Calculated properties

At the vdW-DF2 level, Ti(OiPr)4 adsorbed on bare TiN(100) (coverage 0.56 per nm², intact) shows a shortest bond from adsorbate Ti to surface N of 1.94 Å.